HSE06 gives Ta on Al's site in rhombohedral LaAlO3 in R-3c (remark: spin-orbit coupling matters here, and is left out; less sure for a partly filled d or f shell; r2SCAN misplaces the host's 4f levels; the host's gap may be too narrow) an ε(+/2+) − E_v of 4.66 eV, an E_c − ε(+/2+) of 0.82 eV, an ε(0/+) − E_v of 5.11 eV and an E_c − ε(0/+) of 0.37 eV.
PBEsol on r2SCAN geometries gives an Ni atom dissolved interstitially in amorphous Ga2O3 (mean over cells' lowest sites) (remark: not checked against measurements; a learned potential made the glass) an ε(2+/3+) − E_v of 0.24 eV.
r2SCAN predicts that a Mg–W defect pair (Mg(Hf)–W(Hf)) in monoclinic hafnia (in its lowest form at each charge) (remark: not checked against measurements) has an ε(-/0) − E_v of 2.70 eV, a ∂(ε(0/-1) − E_VBM)/∂P of 17 meV/GPa and a pressure derivative of the (0/-1) level depth below the conduction-band minimum of -12 meV/GPa.
r2SCAN predicts that a pair made of Si-site vanadium and a vacancy on the C sublattice in 4H-silicon carbide (on the hexagonal site of C and the hexagonal site of Si, net spin 2 μB at charge +1 and 1 μB at charge 0) (remark: the spin is unsure; this method missed its lab check) has an ε(0/+) − E_v of 1.06 eV and an E_c − ε(0/+) of 1.55 eV.
HSEsol predicts that a Zn–vacancy defect pair (Zn(Sn)–V(O)) in cassiterite (stannic oxide) (in its lowest form at each charge) (remark: not checked against measurements) has an ε(0/+) − E_v of 0.60 eV, a ∂(ε(+1/0) − E_VBM)/∂P of -6 meV/GPa and a pressure derivative of the (+1/0) level depth below the conduction-band minimum of 59 meV/GPa.
r2SCAN with HSE06 band edges predicts that Zr-site Nb (Nb(Zr)) in ferroelectric orthorhombic zirconium dioxide (remark: less sure for a partly filled d or f shell; a charge may not be stable; an unsure finite-size correction; the carriers may be the host's own; the host's gap may be too narrow; this method missed its lab check) has an ε(5-/4-) − E_v of 5.29 eV and an E_c − ε(5-/4-) of 0.21 eV.
HSE06 gives nitrogen substituting for oxygen in amorphous gallium zinc oxide with Ga:Zn = 5:1 (mean over sites) (remark: a learned potential made the glass; not checked against measurements, and a related check on crystals missed) an ε(-/+) − E_v of 1.87 eV.
r2SCAN predicts that Mg on In's site next to Mo on In's site in bixbyite In2O3 in Ia-3 (in its lowest form at each charge) (remark: not checked against measurements) has an ε(+/2+) − E_v of 1.43 eV, a ∂(ε(+2/+1) − E_VBM)/∂P of -12 meV/GPa and a pressure derivative of the (+2/+1) level depth below the conduction-band minimum of 45 meV/GPa.
HSE06 predicts that Fe in an interstitial position (Fe(i)) in 2H-molybdenum ditelluride in No. 194 (remark: a lower state may be missing; less sure for a partly filled d or f shell; a charge may not be stable; this method missed its lab check) has an ε(+/2+) − E_v of 0.15 eV, an E_c − ε(+/2+) of 1.06 eV, an ε(2-/0) − E_v of 0.96 eV and an E_c − ε(2-/0) of 0.25 eV.
r2SCAN+rVV10 on r2SCAN geometries gives an Ir atom dissolved interstitially in amorphous MgSiO3 (mean over cells' lowest sites) (remark: not checked against measurements; a learned potential made the glass) an ε(+/3+) − E_v of 1.23 eV, an ε(0/+) − E_v of 2.00 eV and an ε(-/0) − E_v of 2.73 eV.
DD-r2SCAN gives Al on Ge's site next to a vacancy of Ge in diamond-cubic Ge in Fd-3m (in its lowest form at each charge) an ε(3-/2-) − E_v of 0.36 eV, a ∂(ε(-2/-3) − E_VBM)/∂P of 11 meV/GPa and a pressure derivative of the (-2/-3) level depth below the conduction-band minimum of 38 meV/GPa.
DD-r2SCAN gives N-site Sb (Sb(N)) in w-aluminum nitride (net spin 3 μB at charge +3 and 2 μB at charge +2) (remark: the spin is unsure) an ε(2+/3+) − E_v of 1.32 eV and an E_c − ε(2+/3+) of 5.33 eV.
DD-RSH-CAM predicts that Ta on Si's site in ZrSiO4 in I41/amd (remark: spin-orbit coupling matters here, and is left out; less sure for a partly filled d or f shell; this method missed its lab check) has an ε(0/+) − E_v of 6.13 eV and an E_c − ε(0/+) of 1.86 eV.
PBEsol on r2SCAN geometries gives an extra Ag atom in borosilicate glass with four B to 15 Si (mean over cells' lowest sites) (remark: not checked against measurements; the glass is a bond-switching model) an ε(0/+) − E_v of 3.54 eV and an ε(-/0) − E_v of 4.17 eV.
r2SCAN with HSE06 band edges predicts that Zn-site Nb (Nb(Zn)) in Zn4SeS3 in No. 215 (an ordered alloy) (remark: less sure for a partly filled d or f shell; an unsure finite-size correction; the host's gap may be too narrow) has an ε(2+/3+) − E_v of 0.31 eV and an E_c − ε(2+/3+) of 2.72 eV.
r2SCAN predicts that P on Si's site next to a vacancy of Si in alpha-quartz SiO2 in P3221 (net spin 1 μB at charge -2 and 0 μB at charge -3, in a metastable form at charge -3) (remark: one charge is never the lowest (negative U); an unsure charge correction; this method missed its lab check) has an ε(3-/2-) − E_v of 4.55 eV and an E_c − ε(3-/2-) of 2.06 eV.